Computed values

Crystal & Symmetry & Case & Theory & Remark & Result \\
\hline
monoclinic ZrO2 & P21/c & W on Zr's site, charge -1, spin 3/2, about C1 symmetry, nucleus: O with 2 Zr at 2.04 to 2.13 Å and 1 W at 2.12 Å, 2.12 Å from the atom with the most spin & PBEsol on HSE06 geometries & - & a_iso(¹⁷O) 2.21 MHz; A_dip(¹⁷O) (A∥ = A_iso + 2A_dip) 1.14 MHz; C_Q(¹⁷O) -2.20 MHz; site spin magnetisation (Voronoi-cell integration) 0.085 electrons \\
monoclinic HfO2 & P21/c & complex of scandium replacing hafnium and the lithium interstitial (Sc_Hf–Li_i), charge +1, spin 1/2, about C1 symmetry, nucleus: O with 1 Li at 2.07 Å, 2 Hf at 2.08 to 2.16 Å and 1 Sc at 2.10 Å, 2.62 Å from the atom with the most spin & DFT-HSE06 & - & a_iso(¹⁷O) -15.8 MHz; A_dip(¹⁷O) (A∥ = A_iso + 2A_dip) -13.9 MHz; C_Q(¹⁷O) -2.06 MHz; asymmetry parameter of the electric-field-gradient (EFG) tensor 0.50; site spin magnetisation (Voronoi-cell integration) 0.082 electrons; N_s↑ − N_s↓ in the atom's PAW sphere 0.003 electrons \\
alpha-Al2O3 & - & complex of chlorine replacing oxygen and gallium replacing aluminum (ClO–GaAl), charge +2, spin 1/2, about C1 symmetry, nucleus: O with 3 Al at 1.87 to 2.04 Å and 1 Ga at 2.11 Å, 2.64 Å from the atom with the most spin & r2SCAN on HSE06 geometries & in a test radical the isotropic part was over 25% off the all-electron value & a_iso(¹⁷O) -5.34 MHz; A_dip(¹⁷O) (A∥ = A_iso + 2A_dip) -5.99 MHz \\
wurtzite ZnO & P63mc & Cu on Zn's site next to S on O's site, charge +2, spin 1/2, about C1 symmetry, nucleus: O with 4 Zn at 1.94 to 1.98 Å, 4.84 Å from the atom with the most spin & PBEsol on HSE06 geometries & - & a_iso(¹⁷O) -4.66 MHz; A_dip(¹⁷O) (A∥ = A_iso + 2A_dip) -3.32 MHz; C_Q(¹⁷O) 0.72 MHz; site spin magnetisation (Voronoi-cell integration) 0.020 electrons \\
rutile GeO2 & P42/mnm & manganese replacing germanium (MnGe), charge 0, spin 3/2, about D2h symmetry, nucleus: O with 2 Ge at 1.88 Å and 1 Mn at 1.91 Å, 1.91 Å from the atom with the most spin, mean of 2 alike & r2SCAN on HSE06 geometries & in a test radical the isotropic part was over 25% off the all-electron value & a_iso(¹⁷O) 0.70 MHz; A_dip(¹⁷O) (A∥ = A_iso + 2A_dip) 1.86 MHz \\
tetragonal TiSrO3 & I4/mcm & complex of aluminum replacing titanium and an oxygen monovacancy (AlTi–VO), charge +2, spin 1/2, on the O site with 4 Sr and 2 Ti at a mean 2.49 Å, about C1 symmetry, nucleus: O with 1 Al at 1.85 Å, 1 Ti at 2.28 Å and 4 Sr at 2.70 to 2.93 Å, with the most spin, mean of 2 alike & PBEsol on HSE06 geometries & some of the distortion may be the host's own & a_iso(¹⁷O) -28.6 MHz; A_dip(¹⁷O) (A∥ = A_iso + 2A_dip) -60.6 MHz; C_Q(¹⁷O) -5.58 MHz; site spin magnetisation (Voronoi-cell integration) 0.399 electrons \\
hexagonal La2O3 & - & complex of hafnium replacing lanthanum and strontium replacing lanthanum (HfLa–SrLa), charge +1, spin 1/2, about C1 symmetry, nucleus: O with 1 Hf at 2.01 Å and 3 La at 2.52 to 2.81 Å, part of the defect, 2.42 Å from the atom with the most spin & r2SCAN on HSE06 geometries & a lower, rearranged state exists; in a test radical the isotropic part was over 25% off the all-electron value & a_iso(¹⁷O) -51.2 MHz; A_dip(¹⁷O) (A∥ = A_iso + 2A_dip) -39.2 MHz \\
monoclinic Ga2O3 & - & complex of beryllium replacing gallium and the hydrogen interstitial (Be_Ga–H_i), charge +1, spin 1/2, on the Ga site with 4 O at a mean 1.84 Å, about C1 symmetry, nucleus: O with 1 Be at 1.73 Å and 2 Ga at 1.93 to 2.11 Å, with the most spin & DD-PBE0 on HSE06 geometries & - & a_iso(¹⁷O) -69.2 MHz; A_dip(¹⁷O) (A∥ = A_iso + 2A_dip) -116 MHz; C_Q(¹⁷O) -10.2 MHz; site spin magnetisation (Voronoi-cell integration) 0.747 electrons \\
MgO & Fm-3m & germanium replacing magnesium (GeMg), charge +1, spin 1/2, about Oh symmetry, nucleus: O with 1 Ge at 2.08 Å and 5 Mg at 2.13 to 2.15 Å, 2.08 Å from the atom with the most spin, mean of 6 alike & DD-PBE0 on HSE06 geometries & this charge is never the stable one & a_iso(¹⁷O) -95.2 MHz; A_dip(¹⁷O) (A∥ = A_iso + 2A_dip) -15.6 MHz; C_Q(¹⁷O) -2.66 MHz; site spin magnetisation (Voronoi-cell integration) 0.094 electrons \\
hafnon (HfSiO4) & - & complex of phosphorus replacing silicon and titanium replacing hafnium (PSi–TiHf), charge -1, spin 1, about Cs symmetry, nucleus: O with 1 Si at 1.60 Å, 1 Hf at 2.16 Å and 1 Ti at 2.19 Å, 2.19 Å from the atom with the most spin, mean of 2 alike & DFT-HSE06 & - & a_iso(¹⁷O) 2.33 MHz; A_dip(¹⁷O) (A∥ = A_iso + 2A_dip) 0.47 MHz; C_Q(¹⁷O) -2.80 MHz; asymmetry parameter of the electric-field-gradient (EFG) tensor 0.78; site spin magnetisation (Voronoi-cell integration) 0.024 electrons; N_s↑ − N_s↓ in the atom's PAW sphere -0.001 electrons \\
low quartz (SiO2) & - & complex of aluminum replacing silicon and tin replacing silicon (AlSi–SnSi), charge +1, spin 1, about C1 symmetry, nucleus: O with 1 Si at 1.61 Å and 1 Al at 1.67 Å, 2.83 Å from the atom with the most spin & DD-PBE0 on HSE06 geometries & HSE06, which gave the structure, may spread the hole too far & a_iso(¹⁷O) -2.83 MHz; A_dip(¹⁷O) (A∥ = A_iso + 2A_dip) -3.83 MHz; C_Q(¹⁷O) -3.66 MHz; site spin magnetisation (Voronoi-cell integration) 0.051 electrons \\
bixbyite Y2O3 & - & zinc replacing yttrium (ZnY), charge -2, spin 1/2, on the Y site with 6 O at a mean 2.28 Å, about C1 symmetry, nucleus: O with 1 Zn at 2.00 Å and 3 Y at 2.24 to 2.29 Å, 2.0 Å from the atom with the most spin & DFT-HSE06 & this charge is never the stable one & a_iso(¹⁷O) -40.6 MHz; A_dip(¹⁷O) (A∥ = A_iso + 2A_dip) -6.80 MHz; C_Q(¹⁷O) -2.55 MHz; asymmetry parameter of the electric-field-gradient (EFG) tensor 0.13; site spin magnetisation (Voronoi-cell integration) 0.050 electrons; N_s↑ − N_s↓ in the atom's PAW sphere 0.005 electrons \\
ordered Hf0.5Zr0.5O2 & Pc & iron replacing hafnium (FeHf), polar orthorhombic phase, Hf and Zr in alternate (001) planes, charge +1, spin 5/2, about C1 symmetry, nucleus: O with 1 Fe at 1.88 Å, 1 Hf at 2.11 Å and 1 Zr at 2.23 Å, 1.88 Å from the atom with the most spin & PBEsol on HSE06 geometries & a lower, rearranged state exists; not a gapped ground state in this method & a_iso(¹⁷O) -3.80 MHz; A_dip(¹⁷O) (A∥ = A_iso + 2A_dip) -5.49 MHz; C_Q(¹⁷O) -3.69 MHz; site spin magnetisation (Voronoi-cell integration) 0.170 electrons \\